{"formula": "Ge3N4", "sg": "P31c, No. 159", "xc": "HSE06@PBE", "calculated band-gap energy [eV]": 3.68}
{"formula": "SiGe", "sg": "R-3m, No. 166", "case": "+2% strain along the [11-20] axis, no transverse cell relaxation", "xc": "HSE03", "calculated band-gap energy [eV]": 0.76, "lab value": "Si0.5Ge0.5 (alloy, amorphous): optical gap 1.45 eV (film, hydrogenated a-Si,Ge:H, about 50 at.% Ge, glow discharge, Tauc plot)"}